With GW (G₀W₀@r2SCAN), we obtain for PdGeF6 in R-3 a theoretical band gap of 5.65 eV. With DFT (r2SCAN), we obtain for triclinic K2PtPu3O12 in No. 1 a nearest neighbours (Pu–O) of 1.88 Å, a nearest neighbours (Pt–O) of 1.98 Å and a nearest neighbours (K–O) of 2.68 Å. Calculations on monoclinic SnTeSe in No. 12 with r2SCAN+rVV10 yield an elastic constant (C44) of 26.7 GPa, an elastic constant (C55) of 19.7 GPa, an elastic constant (C66) of 13.2 GPa, an elastic constant (C15) of -8.5 GPa, an elastic constant (C25) of -5.1 GPa and an elastic constant (C35) of -20.4 GPa. With r2SCAN+rVV10, we obtain for triclinic CuC6O6S2F4·6H2O in No. 2 a theoretical least direct gap of 1.68 eV. Calculations on La2MgMnSe5 in Cmc21 with DFT (r2SCAN) yield a net magnetic moment of 0.00 μB per atom. With DFT (r2SCAN), we obtain for VPt2Zn in P4/mmm an elastic constant (C11) of 382 GPa, an elastic constant (C12) of 81.3 GPa, an elastic constant (C13) of 155 GPa, an elastic constant (C33) of 300 GPa, an elastic constant (C44) of 112 GPa and an elastic constant (C66) of 74.9 GPa. Calculations on tetragonal Hf2Cu2Sn in No. 127 with DFT (r2SCAN) yield an interband ε2 (0.5 eV) of 61, an interband ε2 (0.75 eV) of 39, an interband ε2 (1 eV) of 33, an interband ε2 (1.25 eV) of 28, an interband ε2 (1.5 eV) of 25 and an interband ε2 (2 eV) of 20. Calculations on triclinic AuTiF6 in No. 2 with r2SCAN+U+rVV10 yield a hole mass (at 2° from c) of 12 m_e. With DFT (r2SCAN), we obtain for ScAl2Ge2 in P-3m1 a formation energy of -0.38 eV per atom. With DFT (r2SCAN), we obtain for rhombohedral Au2InSb in No. 166 a resistivity times mean free path along worst axis of 8.50 ×10⁻¹⁶ Ω m². Calculations on tetragonal Ce4ThN5H4 in No. 82 with DFT (r2SCAN) yield a formation energy of -1.30 eV per atom. With DFT (r2SCAN), we obtain for TmCoSi in Pnma an elastic constant (C11) of 228 GPa, an elastic constant (C12) of 47.3 GPa, an elastic constant (C13) of 83.0 GPa, an elastic constant (C22) of 226 GPa, an elastic constant (C23) of 85.6 GPa and an elastic constant (C33) of 144 GPa. Calculations on Zr3Au2Al7 in R-3m with DFT (r2SCAN) yield a resistivity times mean free path along worst axis of 32.3 ×10⁻¹⁶ Ω m². With DFT (r2SCAN), we obtain for CrMnFe2 in P4mm an interband ε2 (0.5 eV) of 59, an interband ε2 (0.75 eV) of 49, an interband ε2 (1 eV) of 44, an interband ε2 (1.25 eV) of 38, an interband ε2 (1.5 eV) of 35 and an interband ε2 (2 eV) of 25. With r2SCAN+rVV10 shifted to the HSE06 gap, we obtain for BaSn3Te4 in Cmmm a theoretical onset above band gap of 0.21 eV, an onset of direct absorption at 10 per μm of 1.29 eV, a direct absorption at 589 nm of 67 per μm and an efficiency of an ideal solar cell 0.5 μm thick by direct absorption of 17.5 %. With hybrid DFT (HSE06), we obtain for monoclinic AgCuOS in No. 11 a sizes of the largest moments within atomic spheres (Cu) of 0.76 μB, a sizes of the largest moments within atomic spheres (O) of 0.24 μB and a sizes of the largest moments within atomic spheres (S) of 0.10 μB. With DFT (r2SCAN), we obtain for hexagonal YbCuSb in No. 194 a mean Bader charge (Yb) of 1.41 e, a mean Bader charge (Cu) of -0.30 e and a mean Bader charge (Sb) of -1.11 e. Calculations on monoclinic CsSr(N3)3 in No. 15 with DFT (r2SCAN) yield an elastic constant (C11) of 38.2 GPa, an elastic constant (C12) of 17.4 GPa, an elastic constant (C13) of 14.6 GPa, an elastic constant (C22) of 71.7 GPa, an elastic constant (C23) of 21.1 GPa and an elastic constant (C33) of 49.0 GPa. Calculations on orthorhombic Sr9Cr5O18 in No. 36 with r2SCAN+U yield a net magnetic moment of 0.00 μB per atom. Calculations on monoclinic GeIrTe in No. 14 with DFT (r2SCAN) yield an electron density of states mass of 0.92 m_e, an effective density of conduction states at 300 K of 2.2e+19 per cm³, a distance to the next conduction band of 0.00 eV, a hole mass of 0.38 m_e, a hole density of states mass of 0.84 m_e and an effective density of valence states at 300 K of 1.9e+19 per cm³. With r2SCAN+rVV10, we obtain for orthorhombic Zr2At3Cl3 in No. 38 a mean Bader basin volume (Zr) of 14.6 Å³, a mean Bader basin volume (At) of 51.3 Å³ and a mean Bader basin volume (Cl) of 32.7 Å³. With r2SCAN + spin-orbit coupling, we obtain for Mg3CdTe4 in P-43m a valence split off energy of 0.82 eV, a valence spin splitting of 0.00 meV and a conduction spin splitting of 0.00 meV. With DFT (r2SCAN), we obtain for cubic U6Fe16Si7 in No. 225 a volume of 14.5 Å³ per atom. Calculations on orthorhombic GdAsTe in No. 62 with hybrid DFT (HSE06) yield a theoretical band gap of 0.52 eV.